First-principles data

MACE-MPA-0 (machine-learned potential) predicts that MgMn2Ir [Ama2, no. 40] (remark: not the ground state) has a shear modulus (Hill average) of 40.25 GPa, a Young's modulus (Hill average) of 106.5 GPa, a Poisson's ratio (Hill average) of 0.323, a longitudinal speed of sound in a polycrystal of 4.080 km/s, a transverse speed of sound in a polycrystal of 2.085 km/s and an elastic Debye temperature of 284.3 K. PBE gives AlIn3Sb2As2 [Cmm2] (remark: doubtful) a shear modulus (Hill average) of 22.92 GPa, a Young's modulus (Hill average) of 58.72 GPa, a Poisson's ratio (Hill average) of 0.281, a Vickers hardness (empirical estimate) of 3.461 GPa, a longitudinal speed of sound in a polycrystal of 3.865 km/s and a transverse speed of sound in a polycrystal of 2.134 km/s. rigid-ion Morse (force field) gives normal spinel Mg2SnO4 [Fd-3m] a shear modulus (Hill average) of 49.04 GPa, a Young's modulus (Hill average) of 132.5 GPa, an elastic constant C11 of 173.5 GPa, an elastic constant C12 of 135.9 GPa, an elastic constant C44 of 91.14 GPa and a Poisson's ratio (Hill average) of 0.351. PET-MAD-S 1.6 (machine-learned potential) gives GaAlNP [R3m, no. 160] a shear modulus (Hill average) of 60.07 GPa, a Young's modulus (Hill average) of 152.4 GPa, an elastic constant C11 of 183.2 GPa, an elastic constant C12 of 54.72 GPa, an elastic constant C13 of 67.20 GPa and an elastic constant C33 of 262.2 GPa. r²SCAN gives ordered K2Se0.75S0.25 [Pm-3m, no. 221] a shear modulus (Hill average) of 8.92 GPa, a Young's modulus (Hill average) of 23.04 GPa, an energy of mixing from K2Se and K2S in the Fm-3m structure of 2.224 meV/atom, a Poisson's ratio (Hill average) of 0.291, a longitudinal speed of sound in a polycrystal of 3.717 km/s and a transverse speed of sound in a polycrystal of 2.019 km/s. PET-OMAD-S (machine-learned potential) predicts that ordered PbS0.8Se0.2 [I4/mmm, no. 139] has a shear modulus (Hill average) of 24.45 GPa, a Young's modulus (Hill average) of 63.51 GPa, an elastic constant C11 of 85.16 GPa, an elastic constant C12 of 61.08 GPa, an elastic constant C13 of 11.66 GPa and an elastic constant C33 of 134.0 GPa. MACE-MPA-0 (machine-learned potential) predicts that Fe5Co2 [Fmmm, no. 69] has a shear modulus (Hill average) of 94.90 GPa, a Young's modulus (Hill average) of 247.3 GPa and a Poisson's ratio (Hill average) of 0.303. SevenNet-l3i5 (machine-learned potential) predicts that HfZrGe2O8 [I-4, no. 82] has a shear modulus (Hill average) of 83.80 GPa, a Young's modulus (Hill average) of 222.1 GPa, an elastic constant C11 of 376.3 GPa, an elastic constant C12 of 169.1 GPa, an elastic constant C13 of 137.8 GPa and an elastic constant C33 of 290.1 GPa.